Calculated properties

[DFT-LDA] CdMg3KP3 [Pmm2] (remark: doubtful): hole effective mass (harmonic mean over directions) = 0.534 m_0
[r²SCAN+D3(BJ)] Al5ScN6 [P31m] (remark: doubtful): hole effective mass (harmonic mean over directions) = 1.215 m_0
[DFT (r2SCAN)] MnPbAgLiCl6 [R3]: hole effective mass (harmonic mean over directions) = 1.039 m_0, G_VRH = 10.53 GPa, Hill Young's modulus E_H = 28.15 GPa, maximum site-projected spin moment = 4.566 μ_B, E_mix (ref. Ag2PbMnCl6 and Li2PbMnCl6, both R-3) = 2.571 meV per atom, Poisson's ratio (Voigt–Reuss–Hill average) = 0.337
[r²SCAN+D3(BJ)] Ga2SeS [R3m], sheet, 3 layers: hole effective mass (harmonic mean over directions) = 5.656 m_0
[DFT-LDA] HgZn2MgSeTe3 [Pm]: hole effective mass (harmonic mean over directions) = 0.425 m_0
[DFT (r2SCAN)] Ga2Al3NP4 [Imm2]: hole effective mass (harmonic mean over directions) = 0.410 m_0, E_mix (ref. Ga5NP4 and Al5NP4, both Imm2) = 24.44 meV per atom
[rVV10] Sb2S2Te [R3m], free-standing 2D crystal, layer count 1: hole effective mass (harmonic mean over directions) = 0.574 m_0
[DFT (PBEsol)] Cu2YLaS2Te2 [Pc]: hole effective mass (harmonic mean over directions) = 0.308 m_0, G_VRH = 35.50 GPa, Hill Young's modulus E_H = 91.23 GPa, max. Γ phonon freq. (computed cell) = 306.1 cm⁻¹, E_mix (ref. YCuSTe and LaCuSTe, both P21/c) = 6.145 meV per atom, Poisson's ratio (Voigt–Reuss–Hill average) = 0.285
[DFT (r2SCAN)] scandium sesquitelluride (Sc2Te3) [R-3c]: hole effective mass (harmonic mean over directions) = 0.188 m_0, G_VRH = 26.31 GPa, Hill Young's modulus E_H = 67.53 GPa, second-order elastic constant C11 = 80.19 GPa, second-order elastic constant C12 = 32.50 GPa, second-order elastic constant C13 = 39.06 GPa
[HSE06+D3] PbBa3O4 [Amm2]: hole effective mass (harmonic mean over directions) = 0.400 m_0
[hybrid DFT (HSE06)] HgZnMg2Te4 [Pm]: hole effective mass (harmonic mean over directions) = 0.470 m_0, E_mix (ref. MgHgTe2 and MgZnTe2, both Pmn21) = 1.962 meV per atom
[DFT-LDA] ThCaBr6 [Pmma]: hole effective mass (harmonic mean over directions) = 0.917 m_0
[DFT (r2SCAN)] GaRaAs [P3m1]: hole effective mass (harmonic mean over directions) = 0.333 m_0
[WC] BaCa3Zn2N2Sb2 [Pm] (remark: doubtful: the gap is so narrow that the bands may be inverted): hole effective mass (harmonic mean over directions) = 0.179 m_0
[BEEF-vdW] GaAlS2I2 [Pc]: hole effective mass (harmonic mean over directions) = 0.884 m_0, E_mix (ref. GaSI and AlSI, both Pmn21) = 1.048 meV per atom
[DFT (PBEsol)] Sn2CaGe2O9 [C2] (remark: doubtful): hole effective mass (harmonic mean over directions) = 4.383 m_0
[rVV10] dichlorodioxomolybdenum(VI) (MoO2Cl2) [Cc], free-standing 2D crystal, 2-layer slab (remark: doubtful): hole effective mass (harmonic mean over directions) = 6.899 m_0
[DFT (r2SCAN)] SnPdScLi [F-43m]: hole effective mass (harmonic mean over directions) = 0.323 m_0
[WC] TlKSe3 [Cmc2_1]: hole effective mass (harmonic mean over directions) = 0.959 m_0
[hybrid DFT (HSE06)] K2BaCd2Te4 [C2/m] (remark: doubtful): hole effective mass (harmonic mean over directions) = 0.663 m_0
[r²SCAN-L] Cd4SeSPo2 [I-4] (remark: doubtful: the gap is so narrow that the bands may be inverted): hole effective mass (harmonic mean over directions) = 0.070 m_0
[DFT-LDA] Sr8N4O [F-43m]: hole effective mass (harmonic mean over directions) = 0.521 m_0
[DFT (PBEsol)] orthorhombic perovskite strontium zirconium trioxide [Pnma] (remark: doubtful): hole effective mass (harmonic mean over directions) = 3.627 m_0
[r²SCAN+SOC] Al3Au3SeS5 [Cm] (remark: doubtful): hole effective mass (harmonic mean over directions) = 0.638 m_0